We ran r²SCAN on HSE06 geometries on the O_C-V_C associate in 3C-silicon carbide [No. 216] (3C polytype, charge +1, spin 1/2, about Cs symmetry, nucleus: O with 3 Si at 1.84 to 1.85 Å, part of the defect, 3.72 Å from the atom with the most spin) (remark: in a test radical the isotropic part was over 25% off the all-electron value) and found that its isotropic hyperfine parameter a for ¹⁷O is 4.85 MHz and its anisotropic part b of the ¹⁷O hyperfine interaction (A∥ = a_iso + 2b) is 0.27 MHz.